WMoSe₃S (P6̄m2, No. 187) was studied in r²SCAN+rVV10 and r²SCAN, where its maximum longitudinal piezoelectric stress coefficient equals 0.09 C/m2, its maximum longitudinal piezoelectric strain coefficient equals 0.5 pC/N, its largest piezoelectric shear constant d equals 1.1 pC/N, its unsigned hydrostatic piezo coefficient dh equals 0.0 pC/N, its maximum g33 over all directions equals 4.0 mV m/N and its maximum thickness-mode electromechanical coupling coefficient k_t² equals 0.0 %.
Within r²SCAN, Bi2Ga2Al2O9 (Pbam) (at 600 K) is found to have a κL along a in a single 100 nm grain of 2.1 W m-1 K-1, a κL along b in a single 100 nm grain of 2.3 W m-1 K-1 and a c-axis lattice thermal conductivity of a single 100 nm grain of 3.1 W m-1 K-1.